Simulation summary

[r²SCAN] OsV5Li2 (P-4m2, No. 115): magnetic moment = 0.0 μB per atom
[r²SCAN] CaRhGeH (P-6m2): enthalpy of formation = -0.6 eV per atom
[PBEsol, from the optical spectrum] Ir2AgS4 (Fd-3m, No. 227), wavelength: 555, thickness: 200: free-carrier plasma energy = 2.14 eV
[r²SCAN] Ti2ZnMgO6 (R3, No. 146): magnetic moment = 0.0 μB per atom
[r²SCAN+rVV10] Pb5Po3Se2 (R-3m, No. 166): volume per atom = 33 A^3/atom
[r²SCAN+rVV10] Mg3Sb2 (P-3m1, No. 164): m_h* along the heaviest direction = 1.08 m_e, energy separation between the highest and second-highest valence bands at the VBM k-point = 0.42 eV, minimum energy separation to the next conduction band for states near the CBM = 0.97 eV, minimum splitting between the top two valence bands near the VBM = 0.32 eV, mean effective mass m* of the heavier charge carrier = 0.29 m_e, contrast between electron and hole directions = 7.1; vs experimental value: hole mass = 0.57 m_e (approximate)
[r²SCAN] AlY2Si2 (Immm, No. 71): ρ = 4.26 g/cm³, cohesive energy per atom = 5.01 eV per atom, DOS at the Fermi level = 0.465 per eV per atom
[r²SCAN+rVV10] Tl3(HSeO3)(SeO4)·2H2O (P1, No. 1): pressure coefficient of the mean refractive index = 46.09 10⁻³ per GPa, max. Brillouin FOM (n⁷p²/ρv) = 574.7 10⁻⁹ m² s/kg
[r²SCAN] Ga3Sc2Lu3O12 garnet: enthalpy of formation = -3.2 eV per atom
[r²SCAN] Ti2CH (P3m1, No. 156): enthalpy of formation = -0.8 eV per atom
[r²SCAN] YLi9 (P4/mmm, No. 123): magnetic moment = 0.0 μB per atom
[the Bethe-Salpeter equation (on r²SCAN's bands)] Si3H6S (P1): E_b^BSE (lowest singlet exciton) = 0.877 eV, first bright exciton energy above S_1 = 0.000 meV, total oscillator strength f_tot of the first bright exciton = 2.29 per nm³, oscillator strength f of the lowest-energy bright exciton, maximized over light polarization = 6.9 per nm³, energy of the lowest singlet exciton relative to the lowest triplet = 150.9 meV
[DD-r²SCANH with spin-orbit coupling] Ga2MgN2 (P63/mmc, No. 194): DD-r2SCANH minimum direct gap minus fundamental gap = 0.21 eV
[Boltzmann equation in r²SCAN+U] Na2NiO3 (C2/m), temperature: 300: r2SCAN+U direction-averaged lattice thermal conductivity κ_L at 300 K = 9.55 W m-1 K-1, r2SCAN+U BTE phonon thermal conductivity κ_ph in the direction of poorest heat conduction at 300 K = 6.76 W m-1 K-1, lattice thermal conductivity anisotropy κ_max/κ_min at 300 K (r2SCAN+U, BTE) = 1.83, average phonon linewidth-to-frequency ratio at 300 K from the Boltzmann transport equation with r2SCAN+U = 1.2 %, proportion of κ_lat due to intermode phonon tunnelling at 300 K (Boltzmann transport, r²SCAN+U) = 5 %
[PBEsol] Nd2Ti3O9 (C2/m): volume per atom = 12 A^3/atom
[r²SCAN+rVV10] MgKHF2 (P4mm, No. 99): theoretical energy gap = 4.8 eV
[HSE06] Al2LiSe3I (Cm, No. 8): theoretical energy gap = 2.9 eV
[HSE06] SbF5 (I4/m, No. 87): theoretical energy gap = 6.3 eV
[a learned potential, quasi-harmonic to first order, on a structure that the potential relaxed and DFT didn't] Os4YP12 (Im-3, No. 204): α_c (300 K, MLIP) = 6.1 ×10⁻⁶ K⁻¹
[r²SCAN] Nb3S4 (P63/m): fraction of incident solar radiation absorbed by a flat surface = 58 %, daylight transmittance at a film thickness of 200 nm = 0.0 %, second-highest principal plasma energy divided by the highest = 0.32
[r²SCAN] Ga4In2O9 (C2/c, No. 15): ρ = 6.79 g/cm³, cohesive energy per atom = 4.73 eV per atom
[r²SCAN] HgPt (P4/mmm, No. 123): ρ = 18.67 g/cm³, decomposition energy (negative if stable) = 84 meV atom⁻¹, cohesive energy per atom = 3.08 eV per atom, DOS at the Fermi level = 0.24 per eV per atom
[r²SCAN] Ag4Zr5 (I4/mmm, No. 139): magnetic moment = 0.0 μB per atom
[r²SCAN] Mo2AlNaO8 (C2/c, No. 15): enthalpy of formation = -2.4 eV per atom
[r²SCAN] Ga26Na8N25 (P3m1, No. 156): magnetic moment = 0.0 μB per atom
[r²SCAN] Zr2RhN2 (I4/mmm, No. 139): enthalpy of formation = -1.6 eV per atom
[r²SCAN+rVV10] PdBaSb (P-6m2, No. 187): ρ = 6.82 g/cm³, decomposition energy (negative if stable) = -27 meV atom⁻¹, cohesive energy per atom = 4.18 eV per atom, DOS at the Fermi level = 0.55 per eV per atom
[r²SCAN+rVV10] RbIClF (Cm, No. 8): maximum acousto-optical figure of merit n⁶p²/(ρv³) for longitudinal sound waves = 127.9 10⁻¹⁵ s³/kg, max. Brillouin FOM (n⁷p²/ρv) = 841.6 10⁻⁹ m² s/kg
[isotropic Eliashberg theory in PBEsol] Ga2Tc2LaB (P4/mmm, No. 123): T_c (isotropic Migdal–Eliashberg) = 0.0 K
[r²SCAN+rVV10] ZnPtY (Pnma, No. 62): fraction of incident solar radiation absorbed by a flat surface = 40 %, plasmonic quality factor −ε_1/ε_2 at 633 nm = 0.26, reflectance R at λ = 633 nm = 55 %, daylight transmittance at a film thickness of 10 nm = 32 %, polarization contrast in reflectance at 633 nm = 21 points
[r²SCAN+rVV10] TiNiCu (I4mm): volume per atom = 12 A^3/atom
[r²SCAN] NaVB4 (P6/mmm): decomposition energy (negative if stable) = 44 meV atom⁻¹, DOS at the Fermi level = 0.10 per eV per atom